W<sub>8</sub>Fe<sub>2</sub>Al [P4/nmm] by DFT-r2SCAN → bulk modulus 259 GPa
ScH<sub>2</sub>Cl [P-3m1], (0001) surface by DFT-r2SCAN → surface energy 0.02 J/m²